{"formula": "Ag3RbTe2", "sg": "#12", "xc": "r²SCAN+rVV10", "density ρ [g/cc]": 6.53, "energy relative to the most stable decomposition products [meV/atom]": -18, "E_coh [eV/atom]": 2.99}
{"formula": "Al4Sb2SnTe", "sg": "#121", "xc": "the study of doping limits (r²SCAN, against HSE06's band edges)", "CBM energy minus n-type Fermi-level pinning energy [eV]": 0.78, "p-type doping limit above the VBM [eV]": 0.72}
{"formula": "CuInMgTe3", "sg": "#8", "xc": "HSE06", "formation energy per atom [eV/atom]": -0.61}
{"formula": "K2NiF4-type F4MnRb2", "xc": "r²SCAN+U", "density ρ [g/cc]": 4.03, "energy relative to the most stable decomposition products [meV/atom]": -4, "measured": "density = 3.95 g/cm³ (K2NiF4 type, 293 K, pycnometry)"}